- GeSSe, 2D slab, +3% biaxial strain in its plane: HSE06 (remark: doubtful) CBM depth below vacuum 5.81 eV